Crystal  Symmetry  Functional  Remark  Maximum zone-center phonon frequency (no LO-TO splitting) [1/cm]
SrPdH₆  #166  MACE-MPA-0+D3(BJ) (machine-learned potential)  without LO-TO splitting  1902
V₈Ge  #139  DFT-PBEsol  without LO-TO splitting  305